DFT results

Mo2Be (I4/mcm), (103) surface plane / DFT-r2SCAN / work function 4.12 eV
Hf2Zr2C3 (C2/c), (010) surface plane / DFT-r2SCAN / work function 3.08 eV
Li2SrZn2Si2 (R-3m), (10-11) surface plane / DFT-r2SCAN / work function 2.75 eV
NbCoB2 (Pnma), (110) surface / DFT-r2SCAN / work function 4.32 eV
Pr2CuSi2 (C2/m), (20-1) surface plane / DFT-r2SCAN / work function 2.84 eV
Pt7Au2 (P-31m), (2-1-12) surface plane / r2SCAN+rVV10 / work function 5.49 eV
rock-salt YTe (Fm-3m), (100) surface / DFT-r2SCAN / work function 3.21 eV
Pr2NI (P63/mmc), (0001) surface plane / DFT-r2SCAN / work function 3.73 eV